low-density amorphous structure of InGaZnO4 at 5.53 grams per cubic centimetre, Zn atom (neighbours O at 1.85, 1.90 and 1.93 Å; nearest metal Ga at 3.01 Å; 2.41 Å from the defect) at an O vacancy with one H 2.4 Å away (charge 0; as H on metal; the missing O was bonded to 2 In and 1 Zn; the metals nearest to the vacant site are In at 1.9 Å, In at 2.3 Å, Zn at 2.4 Å, In at 3.2 Å and Zn at 3.3 Å)
functional: HSE06 on r2SCAN geometries
remark: not checked against measurements; a learned potential made the glass; the isotropic part lacks core polarization; this form is never the stable one in HSE06
isotropic ⁶⁷Zn hyperfine coupling constant: 2.0 MHz
⁶⁷Zn HFC tensor principal value of least magnitude: 0.5 MHz
principal value of A(⁶⁷Zn) with the second-largest magnitude: 1.2 MHz
largest-magnitude principal value of the ⁶⁷Zn hyperfine tensor: 4.3 MHz